Simulation summary

1. CoCp(CO)2 adsorbed on Co/Si-terminated CoSi(100): optB88-vdW//rev-vdW-DF2 (remark: the same calculation in rev-vdW-DF2 missed its lab check) adsorption energy E_ads (negative = bound) -2.27 eV, ΔEf [Co(s), CH₄(g), H₂O(g), H₂(g) reference] 7.30 eV